First-principles data

At the r²SCAN-D4/SMD//B3LYP-D4 level, the aqueous oxidation of the Ge-Si bond of GeH2(SiH3)-SiH3 (a cluster model of SiGe) by peracetic acid (3 further explicit waters, etchant at 1 mol/L, one-step oxidation) (remark: this method missed its lab check; ωB97M-V's barriers for Ge and SiGe are far above those from measured etch rates) shows a Gibbs free energy barrier at 25 °C (largest rise from the reactants or any preceding minimum) of 70.9 kJ/mol and a log10(k_Eyring/s⁻¹) per bond at 25 °C with 1 mol/L etchant of 0.4.
According to ωB97M-V/C-PCM//B3LYP-D4, aqueous Si–O hydrolysis (cluster: Si(OH)2F-OSi(OH)3, model for: SiO2, reagent: H2O, assisting species: NH3) (microsolvated by 3 extra waters, 1 mol/L etchant, associative route) (remark: this method missed its lab check) has a Gibbs free energy barrier at 25 °C (largest rise from the reactants or any preceding minimum) of 46.6 kJ/mol and a log10(k_Eyring/s⁻¹) per bond at 25 °C with 1 mol/L etchant of 4.6.
At the PBE0-D3(BJ)/SMD//B3LYP-D4 level, the aqueous GeH(SiH3)F-SiH3 + HF reaction (Ge–Si cleavage, SiGe cluster model) (3 additional explicit water molecules, 1 M etchant, direct pathway without an adduct, not the lowest path found) (remark: this method missed its lab check; ωB97M-V's barriers for Ge and SiGe are far above those from measured etch rates) shows a Gibbs free energy barrier at 25 °C (largest rise from the reactants or any preceding minimum) of 154.9 kJ/mol.
According to PBE0-D3(BJ)/SMD//B3LYP-D4, the aqueous cleavage of the Si-O bond of Si(CH2NH2)(OH)2-OSiH3 (a cluster model of a low-k film or a silane's monolayer) by water (extra explicit H2O: 3, medium: pure water, mechanism: associative) (remark: this method missed its lab check) has a Gibbs free energy barrier at 25 °C (largest rise from the reactants or any preceding minimum) of 53.8 kJ/mol and a log10 of the pseudo-first-order Eyring rate constant per bond in s⁻¹ at 25 °C in pure water of 3.4.
At the PBE0-D3(BJ)/SMD//B3LYP-D4 level, the aqueous GeF3-OGe(OH)3 + HCl reaction (Ge–O cleavage, GeO2 cluster model) (3 additional explicit water molecules, 1 M preassociated etchant, associative pathway) (remark: this method missed its lab check) shows a Gibbs free energy barrier at 25 °C (largest rise from the reactants or any preceding minimum) of 22.9 kJ/mol and a log₁₀(k_TST/s⁻¹) per bond (25 °C, [preassociated etchant] = 1 M) of 8.8.
According to ωB97M-V/C-PCM//B3LYP-D4, the aqueous cleavage of the Si-O bond of Si(OH)3-OAl(OH)3⁻ (a cluster model of a silicate of Al) by F⁻ (3 further explicit waters, etchant at 1 mol/L, associative path) (remark: this method missed its lab check; continuum solvation is poor at so high a charge; the metal has fewer neighbors than in many solids, so may react far more easily than its film; the metal may hold too few waters; forms with a further bridge, which can be much lower, were left out) has a Gibbs free energy barrier at 25 °C (largest rise from the reactants or any preceding minimum) of 90.3 kJ/mol and a log10(k_Eyring/s⁻¹) per bond at 25 °C with 1 mol/L etchant of -3.0.
According to DLPNO-CCSD(T)/CBS//B3LYP-D4 plus ωB97M-V/SMD solvation, the breaking of the Si-N bond of the SiN_x model cluster Si(NHSiH3)2F-NHSiH3 by the HF/H3O⁺ pair in water (extra explicit H2O: 3, etchant: 1 mol/L, preassociated, mechanism: associative, path: alternative to lowest found) (remark: this method missed its lab check; ωB97M-V's Si-N barriers are far below those from measured etch rates) has a Gibbs free energy barrier at 25 °C (largest rise from the reactants or any preceding minimum) of 40.1 kJ/mol.
At the r²SCAN-D4/SMD//B3LYP-D4 level, the aqueous oxidation of the Si-Si bond of Si(OH)-Si at a corner of a ten-atom cage cut from silicon and capped with H, as on a (111) face (a cluster model of silicon) by H2O2 (3 additional explicit water molecules, 1 M etchant, stepwise oxidation) (remark: this method missed its lab check) shows a Gibbs free energy barrier at 25 °C (largest rise from the reactants or any preceding minimum) of 73.8 kJ/mol and a log10(k_Eyring/s⁻¹) per bond at 25 °C with 1 mol/L etchant of -0.1.